Calculated properties

r2SCAN+rVV10 run on pristine β-Si3N4(0001), surface Si atom (bonded to 3 N, and to N of the adsorbate; 0.2 Å below the adsorbate-free surface's top heavy atom; one of 2 alike) beside reacted SiMe2(NMe2)2 (split into C6H17N2Si (on N and Si) and H (on N)), adsorption density 0.67 nm⁻² (remark: the surface is metastable, as it has a lower form; other products may be lower) finished: shortest bond length Si-N = 1.71 Å, longest bond length Si-N = 1.79 Å, bond length Si-N (to the adsorbate) = 1.80 Å